Computed values

## amorphous Ga-Zn-O with Ga:Zn = 2:1, Ga atom (bonded to 4 O; 3.17 Å from the defect) at an O vacancy (charge 0; the missing O was bonded to 2 Ga and 1 Zn; nearest metals Zn at 1.3 Å, Ga at 1.6 Å, Ga at 2.8 Å, Ga at 3.2 Å and Ga at 3.5 Å)
HSE06 on r²SCAN geometries results
remark: such values missed their lab check; a learned potential made the glass; includes a lasting rearrangement of the glass
C_Q(⁷¹Ga): 20.5 MHz